Task: estimate the HSE06 on r2SCAN geometries result for Ti-doped InGaZnO4 (R3m, 11.1% of In sites substituted, 1.4×10²¹ cm⁻³) (crystal with Ga and Zn in separate layers, periodic array of neutral dopants, at the undoped r2SCAN lattice, no spin-orbit coupling) (remark: not checked against measurements).
Answer: mean energy of the minority-spin Ti d level in the conduction band (above the valence band edge) 6.43 eV, bottom of the minority-spin Ti d level in the conduction band (above the valence band edge) 6.23 eV, top of the minority-spin Ti d level in the conduction band (above the valence band edge) 6.67 eV, occupied fraction of the Ti d-derived minority-spin level inside the conduction band 0.0 % and share on Ti of the minority-spin Ti d level in the conduction band 52 %

Q: What does LAK on r2SCAN geometries give for Zn-site-doped ZnO (P63mc, [Ti]/([Ti]+[Zn]) = 6.25%, N_Ti = 2.6×10²¹ cm⁻³) (periodic array of neutral dopants, at the undoped r2SCAN lattice, no spin-orbit coupling) (remark: not checked against measurements; dopant states pin the Fermi level, so the carrier count is an estimate)?
A: The mean energy of the minority-spin Ti d level in the conduction band (above the valence band edge) is 5.00 eV, the bottom of the minority-spin Ti d level in the conduction band (above the valence band edge) is 4.56 eV, the top of the minority-spin Ti d level in the conduction band (above the valence band edge) is 5.52 eV, the occupied fraction of the Ti d-derived minority-spin level inside the conduction band is 0.0 % and the share on Ti of the minority-spin Ti d level in the conduction band is 70 %.